First-principles data

transition-state theory on r2SCAN+rVV10 gives one triplet O2 molecule in Nb<sub>2</sub>O<sub>5</sub> in non-crystalline form (at one cell's bottleneck, in a ring of 8 Nb and 8 O atoms, centred 1.94 Å from the nearest atom of the undisturbed glass, closest contact O to O 2.37 Å) (remark: not checked against measurements; a learned potential made the glass; bonds of the glass change; the search can miss sites where the gas takes an electron or reacts; a lower path may be missing; uncertain by an order of magnitude or more; a real film may be far more permeable) a log10 of that cell's dilute-gas permeability in mol/(m s Pa) at 25 °C of -47.0, a log10 of that cell's dilute-gas permeability in mol/(m s Pa) at 200 °C of -35.3 and a log10 of that cell's dilute-gas permeability in mol/(m s Pa) at 400 °C of -29.3.